Calculated properties

With r2SCAN+rVV10, we obtain for the band of the antisymmetric N-C stretch of CH3 bonded to N (mixed with the rock of CH3 bonded to N; the lower in wavenumber of 2 such; one mode per cell) at the reacting site after the step O-HfCl3* + Me2NNH2 → O-HfCl2(NHNMe2)* + HCl (earlier: HfCl4 binds at O-H and loses Cl as HCl) on α-cristobalite SiO$_2$(101) with a single-silanol density of 4.9 nm⁻² (in-plane cell area of 1.6 nm²) (remark: the product may have lower forms) a mean bond distance of the stretching bonds of 1.469 Å, a k$_∥$ (Cartesian, interatomic, along the bond) of 17.7 eV/Å² and a contrib. of named motion to band of 49 %.